| Crystal | Symmetry | System | Method | Result |
|---|---|---|---|---|
| In2O3 | Ia-3 | C-type structure, [1-11] shear on the (011) plane, all other stress components zero | r²SCAN | deformation energy (1.4% strain in shear) 0.5 meV/atom; deformation energy (3.5% strain in shear) 3.2 meV/atom; deformation energy (7% strain in shear) 12.8 meV/atom; deformation energy (10.5% strain in shear) 28.6 meV/atom; deformation energy (14% strain in shear) 50.5 meV/atom; deformation energy (17.5% strain in shear) 78.1 meV/atom |
| GaS | P6_3/mmc | structure type β-GaS, tensile axis ∥ [0001], other σij = 0 | r²SCAN+rVV10 | stored elastic energy at 1% elongation 0.3 meV/atom; stored elastic energy at 1.75% elongation 0.7 meV/atom; stored elastic energy at 2.5% elongation 1.3 meV/atom; stored elastic energy at 3.8% elongation 2.8 meV/atom |
| SiC | F-43m | under equibiaxial tensile strain in the (100) plane, relaxed along the normal | r²SCAN | E_strain at 12% biaxial strain 339.7 meV/atom; E_strain at 14% biaxial strain 446.4 meV/atom; E_strain at 16% biaxial strain 563.4 meV/atom; E_strain at 18% biaxial strain 689.2 meV/atom; E_strain at 20% biaxial strain 821.7 meV/atom; E_strain at 22% biaxial strain 959.0 meV/atom |
| W | Pm-3n | A15 crystal, shear plane (001), shear direction [010], cell otherwise free to relax | r²SCAN | deformation energy (1.4% strain in shear) 1.1 meV/atom; deformation energy (3.5% strain in shear) 6.6 meV/atom; deformation energy (7% strain in shear) 26.4 meV/atom; deformation energy (10.5% strain in shear) 59.3 meV/atom; deformation energy (14% strain in shear) 105.5 meV/atom; deformation energy (17.5% strain in shear) 164.1 meV/atom |